Simulation summary

1. Al2 As1 In2 N3 (Cmm2), at 1.5 GPa: r2SCAN (remark: without LO-TO splitting) highest phonon wavenumber at q = 0 (without LO–TO splitting) 628 1/cm
2. Li2 S1 Sc1 Se3 Y1 (Pm): HSE06 (remark: doubtful: it includes the strain energy of another functional's geometry) ΔE_mix vs. P2/m Li2YScSe4 and P2/m Li2YScS4 2.240 meV/atom